First-principles data

formula; space group; system; theory; substitution energy [eV]
Sc4O; Pm-3m; W substituting for Sc (12-fold site), 1 in 32; DFT-HSE06; -0.02